First-principles data

| Compound | Space group | System | Method | Remark | Result |
|---|---|---|---|---|---|
| Cd2CoMnSi2O10 | P-1 | - | r2SCAN meta-GGA | - | bulk modulus B 150 GPa |
| Ba3CdRu2O9 | P6_3/mmc | (0001) surface, on: cation | r2SCAN meta-GGA | - | ΔE_ads(H2O) at a metal/metalloid cation site -0.77 eV; ΔE_ads(NH3) at a metal/metalloid cation site -0.66 eV; ΔΔE_ads(H2O − NH3) at a metal/metalloid ion site -0.12 eV |
| PdSbO4 | Cmmm | - | r2SCAN meta-GGA | - | computed band gap Eg 0.0 eV |
| Ta2W4Mo3 | P4/nmm | - | r2SCAN meta-GGA | - | E_f -0.1 eV/atom |
| Zn4Be12PoSe15 | Cm | - | r²SCANh | - | average volume per atom 19 Å3/atom |
| ZnBe2S3 | Cc | - | r2SCAN meta-GGA | - | electron DOS mass 0.76 mₑ; valence-band DOS effective mass 1.50 mₑ; minimum energy separation to the next conduction band for states near the CBM 0.02 eV; lightest principal electron mass 0.38 mₑ; effective electron mass mn* in the direction of largest mass 0.78 mₑ; magnitude of the exchange splitting of the conduction band edge 0.00 eV |
| GaAlSb2 | P-4m2 | - | HSE06 hybrid DFT | - | computed band gap Eg 1.4 eV |
| BiW2Se3SBr2Cl | P1 | - | r2SCAN meta-GGA | - | E_f -0.8 eV/atom |
| Zn8TeSe7 | F-43m | - | r2SCAN meta-GGA | - | E_f -0.8 eV/atom |
| KPt2Sn | P6_3/mmc | (0001) surface | r2SCAN meta-GGA | - | E_vac − EF 1.6 eV |
| LiCa2Mg12Ni4AlO20 | P-1 | - | r²SCAN+U+rVV10 | - | average volume per atom 10 Å3/atom |
| SrCu2SiSe4 | I-42m | - | r²SCAN+rVV10 | - | density 5.16 g/cm^3; energy relative to competing phases 47 meV atom⁻¹; E_coh 4.06 eV/atom |
| CdZn2Be2S5 | P21 | - | r²SCAN+rVV10 | - | net magnetic moment μ 0.0 μB per atom |
| Li4SrO | P4/nmm | (111) surface | r2SCAN meta-GGA | - | surface formation energy 0.5 J/m2 |
| CaRh4As2 | P4_2/mnm | - | r2SCAN meta-GGA | - | bulk modulus B 171 GPa |
| ThTc4Ge2 | Pnnm | - | r2SCAN meta-GGA | - | average volume per atom 17 Å3/atom |
| Cs2NiPt3Ge4 | C222 | - | DFT (PBEsol) | - | computed band gap Eg 0.0 eV |
| In18GeSb6S35 | Pm | - | HSEsol | - | computed band gap Eg 0.5 eV |
| Ni2PtSi6 | Immm | (132) surface, no spin | DFT-LDA | - | E_vac − EF 4.9 eV |
| Ge3Si3AsN7 | P31c | - | HSE06 hybrid DFT | - | net magnetic moment μ 0.0 μB per atom |
| Hf6RhGa2 | P-62m | - | r2SCAN meta-GGA | - | average volume per atom 20 Å3/atom |
| CsPd15BS2 | P1 | - | r2SCAN meta-GGA | - | net magnetic moment μ 0.0 μB per atom |
| Ca7Ti6Al5 | P-4m2 | - | r2SCAN meta-GGA | - | E_f -0.2 eV/atom |
| Zr19Te20 | Pm | (103) surface | r2SCAN meta-GGA | - | surface formation energy 1.0 J/m2 |
| LuCoGa | Pnma | - | r2SCAN meta-GGA | - | G-modulus 49 GPa; elastic modulus (E) 125 GPa |
| ErRh2Si3 | P6/mmm | - | DFT (PBEsol) | 4f levels left out | computed band gap Eg 0.0 eV |
| MgHgSe2 | Pmn21 | - | r²SCAN+rVV10 | - | G-modulus 15 GPa; elastic modulus (E) 40 GPa |
| Sr7LaIr4Ta4O24 | P1 | - | r2SCAN meta-GGA | - | G-modulus 62 GPa; elastic modulus (E) 167 GPa |
| VP2O7 | Fdd2 | - | HSE06 hybrid DFT | - | computed smallest direct gap 4.25 eV |
| ScCo2Al | Fm-3m | - | r2SCAN meta-GGA | - | density 5.99 g/cm^3; energy relative to competing phases 4 meV atom⁻¹; E_coh 4.69 eV/atom; electronic DOS g(EF) 0.31 per eV per atom |
| CuHgBeAlTe4 | Pc | (010) surface | r²SCAN+rVV10 | - | surface formation energy 0.4 J/m2 |
| Be2Al5Si2As9 | C222_1 | - | HSE06 hybrid DFT | - | E_f -0.4 eV/atom |